First-principles data

The Be_Si-P_C complex in 4H-SiC (4H polytype, charge 0, spin 1/2, on the hexagonal site of Si and the quasi-cubic site of C, about C1 symmetry, nucleus: C with 1 Be at 1.85 Å and 3 Si at 1.86 to 1.88 Å, 2.91 Å from the atom with the most spin) was studied in PBEsol on HSE06 geometries, where its isotropic ¹³C hyperfine coupling a equals 20.8 MHz, its axial ¹³C hyperfine coupling b (A∥ = a + 2b) equals 13.1 MHz and its net spin on the atom (in its Voronoi cell) equals 0.133 electrons.